DFT results

compound & space group & theory & mean atomic volume [Å3/atom] \\
\hline
CoTi₂O₄ & #12 & r2SCAN+U & 11 \\
Ca(OH)Cl (calcium hydroxide chloride) & #186 & vdW-DF-cx & 16 \\
BeIn₂S₄ & #121 & DFT (r2SCAN) & 23 \\
Sr2CoO3F & Fmm2 & r2SCAN+U & 14 \\
NbMn₆Al₂Ge₄ & #191 & DFT (r2SCAN) & 14 \\
PdNb₂S₅ & #63 & r2SCAN+rVV10 & 21 \\
K2Pt3Ga & R-3m & rev-vdW-DF2 & 20 \\
Ca2NCl & R-3m & hybrid DFT (HSE06) & 19 \\